Calculated properties

Cu₂Mg₂Zn [C2/c] by r2SCAN -> quadrupole coupling size (Cu) 21.9 MHz, highest NQR line (Cu) 12.0 MHz, field gradient Vzz (Zn) -4.37 ×10²¹ V/m², field gradient's asymmetry (Zn) 0.36, quadrupole coupling size (Zn) 12.9 MHz, highest NQR line (Zn) 3.77 MHz
BaFNb₄O₅ [P4/mmm] by r2SCAN -> plasma frequency 3.02 eV, rms Fermi velocity 5.11 ×10⁵ m/s, resistivity times mean free path 28.0 ×10⁻¹⁶ Ω m², lowest plasma frequency 0.41 eV, highest plasma frequency 3.69 eV, resistivity times mean free path along best axis 18.8 ×10⁻¹⁶ Ω m²
Fe2Ni3Pt2 [C2/m] by r2SCAN -> mean Bader basin volume (Fe) 10.1 Å³, mean Bader basin volume (Ni) 10.8 Å³, mean Bader basin volume (Pt) 17.5 Å³
BaGa₂Mg₉ [I4₁/amd] by r2SCAN -> states at the Fermi level per eV per atom of its element (Ba 5d) 0.95, states at the Fermi level per eV per atom of its element (Ga 4s) 0.10, states at the Fermi level per eV per atom of its element (Ga 4p) 0.33
Sr2AgGe [P21/m] by r2SCAN -> mean Bader basin volume (Sr) 22.6 Å³, mean Bader basin volume (Ag) 36.2 Å³, mean Bader basin volume (Ge) 40.6 Å³
Hf2FePdCu2Al2 [P-4m2] by r2SCAN -> resistivity times mean free path along worst axis 14.9 ×10⁻¹⁶ Ω m²
NaRbSe [P4/nmm] by r2SCAN+rVV10 shifted to the HSE06 gap -> onset of direct absorption at 1 per μm 3.06 eV, computed onset above band gap 0.09 eV, onset of direct absorption at 10 per μm 4.02 eV, direct absorption at 589 nm 0.00 per μm, efficiency of an ideal solar cell 0.5 μm thick by direct absorption 3.7 %
La₂O₁₀Te₂W [C2/c] by r2SCAN shifted to the HSE06 gap -> refractive index at long wavelengths 2.08, electronic permittivity 4.33, refractive index at 589 nm 2.13, birefringence at long wavelengths 0.076, birefringence at 589 nm 0.083, Abbe number 29
Ag₃As₂KRb₂ [R-3m] by r2SCAN+rVV10 -> electron effective mass 0.34 electron masses
NaRhCl4 [C2/c] by r2SCAN+rVV10 shifted to the HSE06 gap -> onset of direct absorption at 1 per μm 3.45 eV, computed onset above band gap 0.10 eV, onset of direct absorption at 10 per μm 3.61 eV, direct absorption at 589 nm 0.00 per μm, efficiency of an ideal solar cell 0.5 μm thick by direct absorption 1.4 %
Ge₄Hf₂Ni₄Zr [Immm] by r2SCAN -> electrons per atom (filled shells, Hf 5d) 3.1, band centre from the Fermi level (filled shells, Hf 5d) -3.17 eV, electrons per atom (filled shells, Zr 4d) 3.2, band centre from the Fermi level (filled shells, Zr 4d) -2.64 eV, electrons per atom (filled shells, Ni 3d) 8.9, band centre from the Fermi level (filled shells, Ni 3d) -2.38 eV
F₈FeSb₂ [P-1] by r2SCAN+U+rVV10 -> sizes of spin moments (with spin-orbit coupling, Fe) 3.44 μB
tulameenite (CuFePt₂) by r2SCAN -> resistivity times mean free path along worst axis 13.6 ×10⁻¹⁶ Ω m², spin polarisation of current 31 %
As₂SnTe₄ [R-3m] by r2SCAN+rVV10 -> gap slope with pressure -146 meV/GPa, computed gap slope with log volume 4.76 eV, computed least direct gap slope with log volume 4.42 eV, hydrostatic bulk modulus 32.5 GPa
PdTi₃V [Ima2] by r2SCAN -> field gradient Vzz (V) 6.43 ×10²¹ V/m², field gradient's asymmetry (V) 0.05, quadrupole coupling size (V) 8.09 MHz, highest NQR line (V) 1.73 MHz, field gradient Vzz (Pd) 5.21 ×10²¹ V/m², field gradient's asymmetry (Pd) 0.68
CdSiAsP [I212121] by r2SCAN shifted to the HSE06 gap -> computed onset above band gap 0.51 eV, onset of direct absorption at 10 per μm 2.77 eV, direct absorption at 589 nm 0.17 per μm, efficiency of an ideal solar cell 0.5 μm thick by direct absorption 14.1 %
Pd3Cu2As [Cmmm] by r2SCAN -> electrons per atom (filled shells, As 4p) 3.4, band centre from the Fermi level (filled shells, As 4p) -4.85 eV
ScRuPdIn [F-43m] by r2SCAN (remark: metallic, and in good metals electrons carry most of the heat) -> bulk over shear modulus 2.35, longitudinal sound speed 5.13 km/s, transverse sound speed 2.68 km/s, mean sound speed 2.99 km/s, Debye temperature 349 K, minimum lattice thermal conductivity 0.89 W/(m K)
Cl₁₂PbSn₅ [C2/m] by r2SCAN+rVV10 -> field gradient Vzz (Pb) 11.8 ×10²¹ V/m², field gradient's asymmetry (Pb) 0.00
Cs4PaO5 [I4] by r2SCAN+rVV10 -> mean Bader charge (Cs) 0.82 e, mean Bader charge (Pa) 2.81 e, mean Bader charge (O) -1.22 e
IrP₂RhSr [P3₂21] by r2SCAN shifted to the HSE06 gap -> refractive index at long wavelengths 5.51, electronic permittivity 30.4, refractive index at 589 nm 3.77, birefringence at long wavelengths 0.323, birefringence at 589 nm 1.157, onset of direct absorption at 1 per μm 0.63 eV
Ge₄PtRh₃Y₂ [P-4m2] by r2SCAN -> permittivity at 633 nm (ε1) -4.3, permittivity at 633 nm (ε2) 13
BiO₃Zn [R3] by r2SCAN -> electrons per atom (filled shells, Bi 6s) 1.4, band centre from the valence band top (filled shells, Bi 6s) -9.12 eV, electrons per atom (filled shells, Bi 6p) 1.2, band centre from the valence band top (filled shells, Bi 6p) -4.52 eV, electrons per atom (filled shells, Zn 3d) 9.9, band centre from the valence band top (filled shells, Zn 3d) -5.07 eV
Fe2Ni5Si [Pbam] by r2SCAN -> plasma frequency 4.55 eV, rms Fermi velocity 3.27 ×10⁵ m/s, resistivity times mean free path 11.7 ×10⁻¹⁶ Ω m², lowest plasma frequency 4.25 eV, highest plasma frequency 5.05 eV, resistivity times mean free path along best axis 9.92 ×10⁻¹⁶ Ω m²